DFT results

crystal; symmetry; case; method; remark; result
layer of NH adsorbed on the (001) face of beta-Mo₂N terminated by both molybdenum and nitrogen; -; A = 1.08 nm²; rev-vdW-DF2; -; "work function at a coverage of 6.5 per nm² 3.40 eV; average QTAIM (Bader) charge per adsorbate at 6.5 nm⁻² -0.93 e; work function at a coverage of 16.7 per nm² 4.46 eV; average QTAIM (Bader) charge per adsorbate at 16.7 nm⁻² -0.72 e"
pseudomorphic Os film on Ni(110); -; 2 ML film; r2SCAN+rVV10; -; "work function 5.26 eV; shortest distance between the first layer and substrate Ni atoms 2.56 Å; Bader charge per atom in the first layer -0.01 e; magnitude of the Hirshfeld spin population N↑ − N↓ per atom in the top layer 0.23 μB; top-layer d-band center, ε_d − E_F -1.95 eV"
Ta (elemental tantalum); Im3̄m; unsupported nanowire of diameter 1.24 nm with its axis along [111], made, 19 atoms in one repeat length; PBEsol on rescaled r2SCAN geometries; this method missed its lab check on elements' work functions; work function 4.29 eV
CH₃ adsorbed on Ru(101̄1); -; A = 0.93 nm²; rev-vdW-DF2; -; "work function at a coverage of 1.1 per nm² 4.80 eV; average QTAIM (Bader) charge per adsorbate at 1.1 nm⁻² -0.29 e; work function at a coverage of 3.2 per nm² 4.12 eV; average QTAIM (Bader) charge per adsorbate at 3.2 nm⁻² -0.32 e; work function at a coverage of 5.4 per nm² 3.82 eV; average QTAIM (Bader) charge per adsorbate at 5.4 nm⁻² -0.33 e"
RhSi (rhodium monosilicide); Pnma; unsupported nanowire of diameter 1.06 nm with its axis along [010], made, 20 atoms per unit cell, composition Rh₁₀Si₁₀; PBEsol on rescaled r2SCAN geometries; "this method missed its lab check on elements' work functions; partly reconstructed from the ideal cut"; work function 4.55 eV
an adlayer of atomic O on Si-terminated NbSi2(10-12); -; 1.53 nm² cell; rev-vdW-DF2; the surface itself rearranges; "work function at a coverage of 2.0 per nm² 4.84 eV; average QTAIM (Bader) charge per adsorbate at 2.0 nm⁻² -1.41 e; work function at a coverage of 5.9 per nm² 5.01 eV; average QTAIM (Bader) charge per adsorbate at 5.9 nm⁻² -1.55 e; work function at a coverage of 7.8 per nm² 5.22 eV; average QTAIM (Bader) charge per adsorbate at 7.8 nm⁻² -1.53 e"
Pt (platinum); Fm3̄m; unsupported (111) film with a thickness of 0.68 nm, made, 3 ML thick; r2SCAN on rescaled PBEsol geometries; this method missed its lab check on elements' work functions; work function 5.88 eV
NiAl (nickel monoaluminide); Pm3̄m; unsupported (110) film with a thickness of 1.82 nm, made, 9 layers of atoms, upper face decorated with ordered oxygen adatoms at an areal density of 8.6 nm⁻²; PBEsol on rescaled r2SCAN geometries; this method missed its lab check on elements' work functions; average work function of the top and bottom surfaces 5.24 eV
aluminum adlayer on aluminum-terminated Al₃Ti(110); -; A = 1.4 nm²; rev-vdW-DF2; lies above a mixture of thinner and denser layers in rev-vdW-DF2; "work function at a coverage of 8.6 per nm² 4.43 eV; average QTAIM (Bader) charge per adsorbate at 8.6 nm⁻² 0.00 e; work function at a coverage of 10.7 per nm² 4.26 eV; average QTAIM (Bader) charge per adsorbate at 10.7 nm⁻² -0.02 e; work function at a coverage of 12.9 per nm² 4.26 eV; work function at a coverage of 15.0 per nm² 4.27 eV"
an adlayer of CHC on Si-terminated TaSi2(10-12); -; 1.53 nm² cell; rev-vdW-DF2; -; "work function at a coverage of 4.6 per nm² 4.31 eV; average QTAIM (Bader) charge per adsorbate at 4.6 nm⁻² -2.21 e"
NiSi; Pnma; free-standing 1.84 nm thick (010) film, 11 atomic layers, with 3.5 H atoms/nm² adsorbed in an ordered layer on the top face; PBEsol on rescaled r2SCAN geometries; this method missed its lab check on elements' work functions; average work function of the top and bottom surfaces 4.80 eV
adlayer of CH₂CHCH₂ on the Si termination of NiSi₂(111); -; A = 1.15 nm²; rev-vdW-DF2; "the surface itself rearranges; a forced packing, past saturation"; "work function at a coverage of 8.7 per nm² 3.94 eV; average QTAIM (Bader) charge per adsorbate at 8.7 nm⁻² -0.60 e; work function at a coverage of 9.5 per nm² 3.84 eV; average QTAIM (Bader) charge per adsorbate at 9.5 nm⁻² -0.65 e"